{"compound": "BaSi (barium monosilicide)", "space_group": "Cmcm", "method": "r2SCAN meta-GGA", "remark": "doubtful", "average vF [10⁵ m/s]": 2.966}
{"compound": "Pt2AuAl", "space_group": "P4/mmm", "system": "on the lattice of Pt2CuAl", "method": "optB86b-vdW", "remark": "doubtful", "average vF [10⁵ m/s]": 3.620}